First-principles data

According to ωB97X-D3(BJ), the transition state of the gas-phase ligand exchange Nb((CH3)3CN)(N(CH3)2)3 + BCl3 → Nb((CH3)3CN)(N(CH3)2)2Cl + BCl2N(CH3)2 (singlet path, step 2 of 2) has a boron–nitrogen distance for the bond that the reaction forms of 1.45 Å and a Mayer bond order (MBO) of the B–N bond created during the reaction of 1.12.